Simulation summary

| Crystal | Space group | System | Method | Remark | Result |
|---|---|---|---|---|---|
| LuScAg4O8 | I-4 | - | r2SCAN | - | density of states within about 0.4 eV of the Fermi energy 0.514 states/eV per atom; ΔE_mix vs. I41/a ScAg₂O₄ and I41/a LuAg₂O₄ 1.529 meV per atom |
| FePt₅(101̄0) slab | P6̄2m, hexagonal | 16.5 Å thick layer | HSE06 | - | net magnetic moment μ 0.96 μ_B/atom |
| Nb2PtSi2 | P4/mbm | neutral Si vacancy, 30-atom cell | rev-vdW-DF2 | - | density of states within about 0.4 eV of the Fermi energy 0.571 states/eV per atom |
| Au₄La(001) slab | I4/mmm, tetragonal | 4.8 Å thick layer | PBEsol | doubtful | density of states within about 0.2 eV of the Fermi energy 0.520 states/eV per atom |
| Sn4PtS8Se2 | Cm | sheet, 1 layer | r²SCAN+D3(BJ)-ATM | - | E_vac − E_CBM 4.88 eV |
| MnO₄W | Cmcm, orthorhombic | neutral native tungsten interstitial (Wᵢ), vs. pure elements, 36 atoms/cell | HSE06 | not the ground state; doubtful: it includes the strain energy of another functional's geometry | formation energy 5.60 eV |
| Al₅GaP₆Si₆ | Cm, monoclinic | - | r2SCAN | - | hole conductivity effective mass (directional harmonic mean) 0.315 m₀; ΔE_mix vs. R3m AlSiP and R3m GaSiP -2.655 meV per atom |
| Mo₂RhV₃(101) slab | P4/mmm, tetragonal | 5.7 Å thick layer | PBEsol | - | density of states within about 0.2 eV of the Fermi energy 1.231 states/eV per atom |
| A15 Cr3Rh | Pm-3n | Cu substituting for Rh, 1 in 8 | r2SCAN | - | energy of substitution 0.53 eV |
| Ge₃Pb₅Sc₄ | Cm, monoclinic | - | r2SCAN | - | density of states within about 0.4 eV of the Fermi energy 0.502 states/eV per atom; VRH shear modulus G 29.82 GPa; E_VRH 77.63 GPa; largest normal-mode wavenumber at the simulation cell's Brillouin-zone center 223.1 cm⁻¹; ΔE_mix vs. Cmcm ScGe₂ and Cmcm ScPb₂ 87.42 meV per atom; Poisson's ratio (Hill) 0.302 |
| Ge₂O₅Sr | C2/c, monoclinic | substitutional lutetium impurity at the strontium site (LuSr), 1/4 substitution | r2SCAN | - | a 6.666 angstrom; cell length b 8.998 angstrom; unit cell dimension c 6.964 angstrom; mean dopant-site bond length (CN = 7) 2.343 angstrom; change in average atomic volume 0.111 % |
| Mg3Pt12Bi | P4/mmm | Zn substituting for Pt (site 3 of 5), 1 in 24 | PBEsol | - | energy of substitution -0.52 eV |
| Nb2AlSb3 | P-4m2 | neutral Al-on-Sb antisite (8-fold site), 24-atom cell | PBEsol | - | density of states within about 0.4 eV of the Fermi energy 0.356 states/eV per atom |
| Sr4N2HBr | R-3m | neutral Sr vacancy (3-fold site), 32-atom cell, from the pure elements | BLYP+D3 | doubtful: it includes the strain energy of another functional's geometry | formation energy 4.78 eV |
| Fe6Ga | R-3m | (0001) surface, 17.1 Å film | HISS | doubtful: the cells may be in different spin or electronic states, so their differences needn't come from the stated change | net magnetic moment μ 2.43 μ_B/atom |
| Ca5Mg | P-6m2 | Ag substituting for Mg, 1 in 4 | mBEEF | doubtful: it includes the strain energy of another functional's geometry | energy of substitution -1.07 eV |
| GeTi₂ | P4/nmm, tetragonal | neutral native titanium interstitial (Tiᵢ), Ti-rich limit, 24-atom supercell | r2SCAN | - | formation energy 3.29 eV |
| AuCa₂Pd | - | (110)-cut slab, roughly 10 Å in thickness, outermost Ca sites occupied by Sc | HSE12 | - | density of states within about 0.2 eV of the Fermi energy 0.541 states/eV per atom |
| IrMnRhTa | I4̄m2, tetragonal | - | PBEsol | - | a 3.907 angstrom; unit cell dimension c 7.440 angstrom |
| Tl2LiAgI2Cl2 | Pmm2 | - | r2SCAN | - | hole conductivity effective mass (directional harmonic mean) 0.528 m₀ |
| AgBr₄H₂Rb | I222, orthorhombic | - | r²SCAN+D3(BJ)-ATM | - | mean atomic volume 27.1 Å³ per atom |
| Ca2Ir3AuGe4 | P-4m2 | neutral Au-on-Ge antisite (site 2 of 3), 30-atom cell, from the pure elements | HSE06 | doubtful: it includes the strain energy of another functional's geometry | formation energy 1.55 eV |
| AlAs₂Ga₄InN₄ | P1, triclinic | - | PET-MAD-S 1.6 (machine-learned potential) | - | VRH shear modulus G 67.59 GPa; E_VRH 172.9 GPa; largest normal-mode wavenumber at the simulation cell's Brillouin-zone center 697.1 cm⁻¹; ΔE_mix vs. P3 InGa₄AlN₆ and P3 InGa₄AlAs₆ 159.4 meV per atom; Poisson's ratio (Hill) 0.279; aggregate compressional wave velocity VP 6.141 km/s |
| CoMgSc₂(110) slab | P4/mmm, tetragonal | 8.8 Å thick layer | PBEsol | - | work function φ 3.59 eV |
| CaO₆Ru₂(112̄0) slab | P3̄1m, trigonal | 5.2 Å thick layer | HSE06 | - | calculated E_gap 0.73 eV |
| Mg2ZrAu2Ga2 | C2/m | - | PBEsol | - | density of states within about 0.4 eV of the Fermi energy 0.410 states/eV per atom |
| Ag₂Ba₂Ca₃(001) slab | C2/m, monoclinic | 8.8 Å thick layer | r2SCAN | - | density of states within about 0.2 eV of the Fermi energy 0.844 states/eV per atom |
| NbS₇SeW₃ | Cm, monoclinic | substitutional arsenic impurity at the sulfur site (AsS) (site 4 of 7), 1/14 substitution | rev-vdW-DF2 | - | density of states within about 0.4 eV of the Fermi energy 0.308 states/eV per atom |
| BiLi₄Sb₃Sr₄ | I4mm, tetragonal | - | HSE06 | - | Debye temperature from elastic wave velocities 249.6 K |
| FLi₂O₂Rh | P3̄m1, trigonal | neutral vacancy on the fluorine sublattice (VF), 54-atom supercell | HSE06 | - | calculated widest DOS gap near the Fermi level EF 3.016 eV; calculated E_LUMO − E_HOMO 0.040 eV; total spin moment per cell 1 Bohr magnetons; highest spin moment of any atom 0.103 Bohr magnetons |
| AlIn₂Ir₂NiTi₃ | Amm2, orthorhombic | - | r²SCAN+rVV10 | - | density of states within about 0.2 eV of the Fermi energy 0.267 states/eV per atom |
| ScNi6Si6 | P6/mmm | - | r2SCAN | - | a 4.902 angstrom; unit cell dimension c 7.526 angstrom |